β-Si3N4(0001) with NH2 and NH coverages of 6.0 and 6.0 nm⁻², band of the Hf-N stretch of NH2 bonded to Hf (mixed with the rock of NH2 bonded to Hf and Si; motion of the slab's own bonds; one mode per cell) at the reacting site after the step N-HfCl3* + NH3 → N-HfCl2(NH2)* + HCl (earlier: HfCl4 binds at N-H and loses Cl as HCl), cell area 1.5 nm² / r2SCAN+rVV10 (remark: such values missed their lab check in r2SCAN+rVV10; the product may have lower forms; less sure, as it couples to atoms that were held) / ν̃_harm 505 cm^-1
fluorinated α-Al2O3(1-102), with 8.2 terminal F and 8.2 bridging F per nm², band of the Al-F stretch of F bonded to Al (the lower in wavenumber of 2 such; 9 modes per cell), cell area 1.2 nm² / GGA-PBEsol (remark: such values missed their lab check in r2SCAN+rVV10) / intensity-weighted band centre (harmonic) 861 cm^-1
otherwise H-passivated Si(001)-(2×1) surface, band of the antisymmetric stretch of H bonded to B and Si (mixed with the symmetric stretch of H bonded to B and Si; one mode per cell) at the reacting site after the step B2H6(g) → BH3* + BH3(g) (at the two atoms of one dimer (bare Si and bare Ge)), cell area 2.4 nm² / rev-vdW-DF2 (remark: the product may have lower forms) / ν̃_harm 1348 cm^-1
(-111) facet of monoclinic HfO2 hydroxylated to 2.3 terminal and 2.3 bridging OH sites per nm², band of the O-H stretch of hydrogen-bonded OH bonded to two Hf (the 3rd highest in wavenumber of 3 such; one mode per cell) at the reacting site after the step (O)2HfCl2* + H2O → (O)2HfCl(OH)* + HCl (earlier: HfCl4 binds at O-H and loses Cl as HCl, then the grafted group loses Cl as HCl to another O-H), cell area 1.3 nm² / r2SCAN+rVV10 (remark: such values missed their lab check in r2SCAN+rVV10; the product may have lower forms) / ν̃_harm 3115 cm^-1 / harmonic wavenumber with deuterium substituted for hydrogen 2272 cm^-1
(101)-oriented alpha-cristobalite SiO2 with 4.9 Q3 Si-OH surface sites per nm², gain peak (mostly the O-H stretch of hydrogen-bonded OH bonded to Si; the lower in wavenumber of 2 such) in the infrared difference spectrum (after less before, reacting groups only, field normal to the surface, 20 cm-1 line width) of the step O-H* + Hf(MeCp)2Me(OMe) → O-Hf(MeCp)2(OMe)* + CH4, cell area 1.6 nm² / r2SCAN+rVV10 (remark: such values missed their lab check in r2SCAN+rVV10; the product may have lower forms) / ν̃_harm 3461 cm^-1
gaseous RuF3, name: ruthenium trifluoride / ωB97X-D3(BJ) / ω_harm (mode 1 of 6, numbered by increasing wavenumber) 134 cm^-1 / ω_harm (mode 2 of 6, numbered by increasing wavenumber) 157 cm^-1 / ω_harm (mode 3 of 6, numbered by increasing wavenumber) 197 cm^-1 / ω_harm (mode 4 of 6, numbered by increasing wavenumber) 646 cm^-1 / ω_harm (mode 5 of 6, numbered by increasing wavenumber) 685 cm^-1 / ω_harm (mode 6 of 6, numbered by increasing wavenumber) 697 cm^-1
4H-SiC, Ti_Si-C_i associate, 4H polytype, charge 0, Cs symmetry, local vibrational mode: the 3rd highest of 3, mostly of atoms other than the defect's C, in a phonon gap / PBEsol at r2SCAN's lattice (remark: its lab check passed, but had no case like this) / ν_harm 658 cm^-1
wurtzite ZnO (P63mc), F on O's site next to N on O's site, charge 0, Cs symmetry, local vibrational mode: the highest of 4, mainly a stretch of Zn-N / HSE06 at r2SCAN's lattice (remark: its lab check passed, but had no case like this) / harmonic vibrational frequency (72-site supercell, single k-point) 702 cm^-1